First-principles data

4H-SiC (P63mc), Mn on Si's site, in its lowest form at each charge by DD-r2SCAN (remark: its two charges lie on unlike sites or axes; not checked against measurements) -> E(0/-) - E_VBM 1.80 eV, shift per unit pressure of the (0/-1) defect level measured from the valence band edge, ET − EV 13 meV/GPa, pressure coefficient of the depth of the (0/-1) charge transition level below the conduction band edge -10 meV/GPa
w-aluminum nitride, Auᵢ defect by DD-RSH-CAM (remark: a lower state may be missing; spin-orbit coupling matters here, and is left out; less sure for a partly filled d or f shell; a charge may not be stable; this method missed its lab check) -> E(3+/2+) - E_VBM 0.50 eV, E_CBM - E(3+/2+) 5.90 eV, E(2+/+) - E_VBM 0.68 eV, E_CBM - E(2+/+) 5.72 eV
Ag on Pt's site in free-standing monolayer 1T-PtSe2 by HSE06 (remark: such values missed their lab check) -> E(0/-) - E_VBM 1.11 eV, E_CBM - E(0/-) 0.87 eV, ε(0/-1) vs. vacuum -5.02 eV
Ti on P's site in free-standing monolayer phosphorene by r2SCAN+rVV10 (remark: the carrier is lower when delocalised; such values missed their lab check) -> E(+/0) - E_VBM -0.38 eV, E_CBM - E(+/0) 1.41 eV, ε(+1/0) vs. vacuum -5.57 eV
free-standing InSe monolayer with Au at the Se site by HSE06 (remark: such values missed their lab check) -> E(0/-) - E_VBM 2.11 eV, E_CBM - E(0/-) 0.16 eV, ε(0/-1) vs. vacuum -4.32 eV
monoclinic HfO2 (P21/c), vacancy of O next to a vacancy of O, in its lowest form at each charge by r2SCAN (remark: its two charges lie on unlike sites or axes; not checked against measurements) -> E(+/0) - E_VBM 3.40 eV, shift per unit pressure of the (+1/0) defect level measured from the valence band edge, ET − EV 6 meV/GPa, pressure coefficient of the depth of the (+1/0) charge transition level below the conduction band edge -1 meV/GPa
wurtzite GaN, Tc substituting for Ga, most stable geometry for each charge state by DD-r2SCAN (remark: not checked against measurements) -> E(+/0) - E_VBM 2.63 eV, shift per unit pressure of the (+1/0) defect level measured from the valence band edge, ET − EV 2 meV/GPa, pressure coefficient of the depth of the (+1/0) charge transition level below the conduction band edge 35 meV/GPa
zinc-blende InP (F-43m), interstitial Ni by HSE06 (remark: a lower state may be missing; less sure for a partly filled d or f shell; this method missed its lab check) -> E(+/0) - E_VBM 1.05 eV, E_CBM - E(+/0) 0.37 eV
B3 aluminum arsenide, Ti(Al) defect by HSE06 (remark: less sure for a partly filled d or f shell; this method missed its lab check) -> E(+/0) - E_VBM 0.65 eV, E_CBM - E(+/0) 1.44 eV, E(0/-) - E_VBM 1.72 eV, E_CBM - E(0/-) 0.37 eV
tausonite (strontium titanate), Nb(Ti) defect by HSE06 + a hydrogenic model with r2SCAN's band mass (remark: less sure for a partly filled d or f shell; the host's gap is unsure; this method missed its lab check) -> E(+/0) - E_VBM 3.33 eV, E_CBM - E(+/0) 0.00 eV
HfSiO4 (I41/amd), In on Si's site by DD-RSH-CAM (remark: this method missed its lab check) -> E(-/3-) - E_VBM 7.39 eV, E_CBM - E(-/3-) 1.48 eV
B4C (Cm), interstitial Cr by DD-RSH-CAM (remark: a lower state may be missing; less sure for a partly filled d or f shell; this method missed its lab check) -> E(2+/+) - E_VBM 1.34 eV, E_CBM - E(2+/+) 2.68 eV, E(+/-) - E_VBM 2.73 eV, E_CBM - E(+/-) 1.28 eV
rutile tin dioxide (P4₂/mnm), In(Sn) defect, minimum-energy configuration at every charge state by DD-r2SCAN (remark: not checked against measurements) -> E(+/0) - E_VBM 0.91 eV, shift per unit pressure of the (+1/0) defect level measured from the valence band edge, ET − EV -7 meV/GPa, pressure coefficient of the depth of the (+1/0) charge transition level below the conduction band edge 61 meV/GPa
an adatom of H on free-standing monolayer WS2 (2H) under 4% biaxial tension by dielectric-dependent range-separated hybrid r2SCAN (remark: a shallow level, mostly set by the cell's size; depends on the cell's size; the same atoms are lower as another defect; such values missed their lab check) -> E(+/0) - E_VBM 1.14 eV, E_CBM - E(+/0) 0.77 eV, ε(+1/0) vs. vacuum -5.03 eV
corundum-type gallium oxide, Crᵢ defect by DD-RSH-CAM (remark: a lower state may be missing; less sure for a partly filled d or f shell; the host's gap may be too wide; this method missed its lab check) -> E(4+/3+) - E_VBM 0.69 eV, E_CBM - E(4+/3+) 5.21 eV, E(3+/2+) - E_VBM 5.02 eV, E_CBM - E(3+/2+) 0.89 eV
Zn2SnO4 (P4122), interstitial Cl by DD-RSH-CAM (remark: a lower state may be missing; the host's gap may be too wide; this method missed its lab check) -> E(+/-) - E_VBM 3.94 eV, E_CBM - E(+/-) 0.84 eV